In3GaS4 in Pm, neutral indium-site vacancy (VIn) (site 1 of 3), 32-atom cell / GGA-PBEsol / mean outward relaxation of the nearest neighbours around the defect: 0.086 Å / largest host-atom relaxation distance: 0.360 Å
Sn2Si5C2Ge5 in P1, neutral carbon-site vacancy (VC) (next to 3 Si and 1 Sn), 28-atom cell / r²SCAN / mean outward relaxation of the nearest neighbours around the defect: -0.124 Å / largest host-atom relaxation distance: 1.718 Å
In3Al2P5 in Cm, neutral indium-site vacancy (VIn) (site 2 of 3), 30-atom cell / r²SCAN / mean outward relaxation of the nearest neighbours around the defect: -0.065 Å / largest host-atom relaxation distance: 0.202 Å
CaPtCuGa2 in I-4m2, neutral copper-site vacancy (VCu), 25-atom cell / r²SCAN / mean outward relaxation of the nearest neighbours around the defect: -0.216 Å / largest host-atom relaxation distance: 0.364 Å
Ti4WIn3 in P4/mmm, neutral tungsten-on-indium antisite defect (WIn) (13-fold site), 32-atom cell / r²SCAN / mean outward relaxation of the nearest neighbours around the defect: -0.076 Å / largest host-atom relaxation distance: 0.134 Å
MgCdZnO3 in C2/m, neutral Zn-on-Cd antisite, 36-atom cell / HSE / mean outward relaxation of the nearest neighbours around the defect: -0.103 Å / largest host-atom relaxation distance: 0.152 Å
Hf3TaS4Se4 in Cm, neutral Se vacancy (site 1 of 4), 24-atom cell / r²SCAN+D3(BJ) / mean outward relaxation of the nearest neighbours around the defect: -0.023 Å / largest host-atom relaxation distance: 0.069 Å
CuInTe2 in R3m, neutral indium-site vacancy (VIn), 28-atom cell / r²SCAN / mean outward relaxation of the nearest neighbours around the defect: -0.226 Å / largest host-atom relaxation distance: 0.243 Å
PdS in P-3m1, neutral palladium-site vacancy (VPd), under +2% of biaxial strain in the (0001) plane, 36-atom cell / GGA-PBEsol / mean outward relaxation of the nearest neighbours around the defect: -0.018 Å / largest host-atom relaxation distance: 0.152 Å
HfZrMoN3 in P63mc, neutral nitrogen-site vacancy (VN) (next to 3 Hf and 3 Zr), 48-atom cell / r²SCAN / mean outward relaxation of the nearest neighbours around the defect: 0.025 Å / largest host-atom relaxation distance: 0.030 Å
In2Ga2PAs3 in Fmm2, neutral arsenic-on-phosphorus antisite defect (AsP), 32-atom cell / r²SCAN / mean outward relaxation of the nearest neighbours around the defect: 0.061 Å / largest host-atom relaxation distance: 0.069 Å
antiperovskite Co3CuN, neutral nitrogen-site vacancy (VN), 35-atom cell / GGA-PBEsol / mean outward relaxation of the nearest neighbours around the defect: -0.113 Å / largest host-atom relaxation distance: 0.113 Å
Mo4AgCuAl10 in Pmmm, neutral Al-on-Mo antisite (site 1 of 3), 32-atom cell / r²SCAN / mean outward relaxation of the nearest neighbours around the defect: 0.044 Å / largest host-atom relaxation distance: 0.150 Å
La2Pt4Ga3Si in C222, neutral gallium-site vacancy (VGa) (5-fold site), 30-atom cell / r²SCAN / mean outward relaxation of the nearest neighbours around the defect: -0.070 Å / largest host-atom relaxation distance: 0.229 Å
Ge2Bi2S2Te3 in R3m, neutral sulfur-on-tellurium antisite defect (STe) (next to 6 Bi), 36-atom cell / r²SCAN+rVV10 / mean outward relaxation of the nearest neighbours around the defect: -0.138 Å / largest host-atom relaxation distance: 0.269 Å
Mg3AuAg2 in P-3m1, neutral Ag vacancy (site 1 of 3), 36-atom cell / r²SCAN / mean outward relaxation of the nearest neighbours around the defect: -0.084 Å / largest host-atom relaxation distance: 0.086 Å